Computed values

[r2SCAN meta-GGA] In₇ScO₁₂ (C2/c): ρ = 6.67 g/cm^3, energy relative to competing phases = 11 meV per atom, energy of cohesion = 4.84 eV/atom
[HSE06 hybrid DFT] In₄CdSb₄Se (R3m): calculated energy band gap = 0.32 eV
[G0W0 with spin-orbit coupling] SnMgCa₃Te₅ (P3m1): calculated energy band gap = 1.55 eV
[r2SCAN meta-GGA] Zr₈Hf₇PbO₃₂ (I4̄2m): formation energy from the elements = -3.55 eV/atom
[r2SCAN meta-GGA] monoclinic Gd2O3 (C2/m), (20-1) surface: surface formation energy = 0.87 J/m^2
[an optimally tuned hybrid (PBE-based, with a spin-orbit correction)] PaCsS₃ (Pm3̄m): calculated direct–fundamental bandgap difference (optimally tuned hybrid functional) = 0.00 eV
[r2SCAN meta-GGA] PdScLa (Amm2), no spin: ρ = 6.44 g/cm^3, energy of cohesion = 4.56 eV/atom, electronic density of states at the Fermi level N(EF) = 1.087 per eV per atom
[r2SCAN meta-GGA] Hf₅Sc₁₈LaN₂₄ (I4/mmm): ρ = 6.44 g/cm^3, energy relative to competing phases = 47 meV per atom, energy of cohesion = 6.76 eV/atom, electronic density of states at the Fermi level N(EF) = 0.13 per eV per atom